| crystal | symmetry | system | method | remark | defect formation energy [eV] |
|---|---|---|---|---|---|
| Sr₃NiAl₃Ge₂ | #157 | point defect Vac_{Ge}⁰, 27-atom supercell, referenced to the pure elements | PBEsol | - | 0.94 |
| SrIr₆SiAs₃ | #187 | point defect Vac_{Ir}⁰ (10-fold site), 33-atom supercell, referenced to the pure elements | r²SCAN+SOC | doubtful: it includes the strain energy of another functional's geometry | 0.41 |
| ordered Sn₀.₃₁₂₅Ge₀.₆₈₇₅ | #115 | point defect Vac_{Sn}⁰ (site 3 of 3), Sn-rich limit, 32-atom supercell | r²SCAN+D3(BJ)-ATM | doubtful | 1.87 |
| K₃H₂GeNO₃ | #2 | point defect Vac_{N}⁰, 40-atom supercell, referenced to the pure elements | PET-OMat-S (machine-learned potential) | - | 1.88 |
| Ag₅Pb₂O₆ | #162 | point defect Cᵢ⁰, 26-atom supercell, referenced to the pure elements | LDA | doubtful: it includes the strain energy of another functional's geometry | 0.64 |
| Ti6CuZn | P4/mmm | neutral Cu-on-Zn antisite, 32-atom cell, from the pure elements | r2SCAN | - | 0.59 |
| Y₄AsSe₃ | #65 | point defect Seᵢ⁰, 32-atom supercell, referenced to the pure elements | r2SCAN | - | 1.50 |
| Ag₂Cu₇Al₃ | #44 | point defect Vac_{Al}⁰ (next to 2 Ag and 10 Cu), 36-atom supercell, referenced to the pure elements | HSE06 | doubtful: it includes the strain energy of another functional's geometry | 1.54 |
| BaSrAl4O8 | Imm2 | neutral O interstitial, 28-atom cell, from the pure elements | HSE06 | doubtful: it includes the strain energy of another functional's geometry | 1.34 |
| MgTiCu₄ | #123 | point defect Ti_{Cu}⁰ (9-fold site), 24-atom supercell, referenced to the pure elements | MS1 | doubtful: it includes the strain energy of another functional's geometry | 0.82 |
| Cs₂SnHgBr₆ | #148 | point defect Hg_{Cs}⁰, 30-atom supercell, referenced to the pure elements | MACE-MPA-0 (machine-learned potential) | doubtful | 3.81 |
| MgSn₂HgTe₄ | #10 | point defect Vac_{Sn}⁰ (site 2 of 2), 32-atom supercell, referenced to the pure elements | HSE06 | doubtful: it includes the strain energy of another functional's geometry | 0.25 |
| K₂FeO₆I | #225 | point defect Vac_{Fe}⁰, 40-atom supercell, referenced to the pure elements | r2SCAN | not the ground state | 6.98 |
| In5Ga2P4As3 | Cm | neutral P vacancy (site 4 of 4), 42-atom cell, from the pure elements | LDA | doubtful: it includes the strain energy of another functional's geometry | 2.81 |
| ScMoB₂ | #38 | point defect Vac_{B}⁰ (8-fold site), 28-atom supercell, referenced to the pure elements | MACE-MPA-0 (machine-learned potential) | - | 1.85 |
| HgZn₃STe₃ | #156 | point defect Vac_{Te}⁰ (next to 3 Hg and 1 Zn), 32-atom supercell, referenced to the pure elements | r²SCAN+SOC | doubtful: it includes the strain energy of another functional's geometry | 1.17 |
| In8As7Sb | R3 | neutral As-on-In antisite (site 1 of 4), 32-atom cell, from the pure elements | PET-OMAD-S+D3(BJ) (machine-learned potential) | - | 0.90 |
| BaCa₂ZnSe₄ | #63 | point defect Ca_{Zn}⁰, 32-atom supercell, referenced to the pure elements | PBEsol | - | -1.30 |
| In₆Ga₂TeSe₇ | - | point defect Te_{Ga}⁰ (next to 1 In, 1 Se and 2 Te) in a sheet, 32-atom supercell, referenced to the pure elements | AM05 | doubtful: it includes the strain energy of another functional's geometry | 2.03 |
| CdZnSSe | #156 | point defect Vac_{Se}⁰ (site 1 of 4), 48-atom supercell, referenced to the pure elements | LDA | doubtful: it includes the strain energy of another functional's geometry | 2.52 |
| LaBi2O4I | P4/mmm | neutral I-on-Bi antisite, 32-atom cell, from the pure elements | rVV10 | doubtful: it includes the strain energy of another functional's geometry | 2.86 |
| Nb₂WMoSe₈ | #187 | point defect W_{Se}⁰ (site 3 of 4), 36-atom supercell, referenced to the pure elements | PET-MAD-S 1.6 (machine-learned potential) | doubtful: it includes the strain energy of another functional's geometry | 5.18 |
| CsRbTl₂I₄ | #10 | point defect Cs_{Rb}⁰, 32-atom supercell, referenced to the pure elements | r2SCAN | - | -0.09 |
| MgSc4PtCu2 | R-3m | neutral Sc vacancy (8-fold site), 32-atom cell, from the pure elements | HSE06 | doubtful: it includes the strain energy of another functional's geometry | 1.58 |
| Sr₂Au₄InSi₃ | #115 | point defect Vac_{Si}⁰ (4-fold site), 30-atom supercell, referenced to the pure elements | PBEsol | - | 0.63 |
| NbW₃S₇Se | #156 | point defect Sᵢ⁰, 36-atom supercell, referenced to the pure elements | r²SCAN+D3(BJ) | doubtful: the cells may differ in a second way, such as a distortion that only some of them made, so their differences needn't come from the stated change | 1.87 |
| La₈SiBi₅ | #82 | point defect Si_{Bi}⁰ (site 2 of 2), 28-atom supercell, referenced to the pure elements | r2SCAN | - | 0.88 |
| Ba₅In₂Sn | #69 | point defect Sn_{In}⁰ (site 1 of 2), 32-atom supercell, referenced to the pure elements | r2SCAN | - | -0.90 |
| ordered GaAs₀.₁₂₅Sb₀.₈₇₅ | #38 | point defect As_{Sb}⁰ (site 3 of 4), 32-atom supercell, referenced to the pure elements | HSE06 | doubtful: it includes the strain energy of another functional's geometry | -0.29 |
| YPt₂Ge₂ | #129 | point defect Cᵢ⁰, 30-atom supercell, referenced to the pure elements | vdW-DF3-opt2 | doubtful: it includes the strain energy of another functional's geometry | 2.53 |
| Y₈BTe₄S₃ | #166 | point defect Vac_{Y}⁰ (3-fold site), 32-atom supercell, referenced to the pure elements | PBEsol | - | 1.93 |
| Ta₆PtSn | #200 | point defect Vac_{Pt}⁰, 32-atom supercell, referenced to the pure elements | PBEsol | - | 5.35 |